{"compound": "Tl6AsPO8", "space_group": "P3", "method": "DFT-PBEsol", "longitudinal speed of sound in a polycrystal [km/s]": 1.704, "transverse speed of sound in a polycrystal [km/s]": 1.067, "elastic Debye temperature [K]": 128.3}